First-principles data

| Formula | Symmetry | Case | Functional | Remark | Result |
|---|---|---|---|---|---|
| Al2O3 on arsenic-terminated (001) In0.5Ga0.5As | - | O atom (bonded to 3 Al at 1.75 to 1.82 Å; 3.4 Å from the defect's centre; 2.1 Å into the amorphous Al2O3 from the interface) at interstitial H (charge +1; 0.3 Å into the amorphous Al2O3 from the interface) in a stack | PBEsol ΔSCF on HSE06 geometries | atoms' shifts narrowly missed their lab check; one small model of the interface; the alloy is an ordered stand-in; includes a wider rearrangement of the stack | O 1s CLS vs. mean BE inside defect-free a-Al2O3 0.23 eV; ΔE_init(O 1s) relative to the mean binding energy inside defect-free a-Al2O3 0.52 eV; final-state shift ΔE_FS(O 1s) vs. the mean line inside a-Al2O3 without the defect -0.29 eV |
| hexagonal La2O3 | P-3m1 | Al on La's site next to N on O's site, charge -1, on the O site with 4 La at 2.37 to 2.45 Å, atom: O with 1 Al at 1.82 Å and 3 La at 2.52 to 2.61 Å, 1.8 Å from the defect | PBEsol ΔSCF on r²SCAN geometries | such values missed their lab check | oxygen 1s core-electron binding energy minus its value at the same site in the defect-free lattice 0.12 eV; ΔE_B(O 1s) relative to the perfect-crystal O site average 0.25 eV |